Calculated properties

HSE06//r2SCAN+rVV10 gives the reaction N(surface) + 3/2 F2(g) → 3 F(surface) + 1/2 N2(g) on rearranged, initially bare β-Si₃N₄(0001) with 0.7 N/nm² each replaced by 3 F (1.50 nm² surface cell) (remark: not checked against measurements; a rebuilt layer, which a real surface needn't reach; its edge-sharing tetrahedra may be unusually reactive) a mean reaction energy (from zero up to this coverage) of -15.58 eV.
r2SCAN+rVV10 predicts that the reaction H(surface) + HCl(g) → Cl(surface) + H2(g) on Si(110) with top-site H termination (one H per top Si atom) and 0.8 Cl per nm² substituted for H (1.25 nm² surface cell) (remark: this method missed its lab check on metals) has a mean reaction energy (from zero up to this coverage) of -0.84 eV.